Simulation summary

r2SCAN meta-GGA run on Rb2IrO2F4 in No. 12, (110) surface plane, film 10.3 angstroms in thickness finished: electron affinity (EA) = 4.12 eV
r2SCAN meta-GGA run on Rb2BaSn2Se4 in C2/m, (010) surface, 8.5 Å film finished: electron affinity (EA) = 2.40 eV
HSE06 hybrid DFT run on NaRhSe2 in No. 166, (11-20) surface plane, film 7.6 angstroms in thickness finished: electron affinity (EA) = 3.92 eV
r²SCAN+D3(BJ) run on MgHgTe2 in No. 122, (110) surface plane, film 6.8 angstroms in thickness finished: electron affinity (EA) = 3.61 eV
r²SCAN+SOC run on YAgS2 in No. 113, (001) surface plane, film 4.1 angstroms in thickness finished: electron affinity (EA) = 3.35 eV
DFT-LDA run on Ga3AlN4 in No. 8, (010) surface plane, film 6.3 angstroms in thickness finished: electron affinity (EA) = 4.11 eV
SOGGA run on In4P3As in P3m1, (11-20) surface, 10.5 Å film finished: electron affinity (EA) = 4.01 eV
HISS+SOC run on Cs2RuO2Cl4 in I4/mmm, (100) surface, 3.6 Å film finished: electron affinity (EA) = 4.15 eV